gaseous HfCl3(Me-amd), name: trichloro(N,N'-dimethylacetamidinato)hafnium by ωB97X-D3(BJ) => smallest Cl-Hf-N angle 88 degrees, largest Cl-Hf-N angle 148 degrees, N-Hf-N angle 60 degrees